{"compound": "gamma-Si3N4", "system": "under 15 GPa pressure", "method": "r2SCAN meta-GGA", "enthalpy relative to the P63/m structure [meV/atom]": -23.96}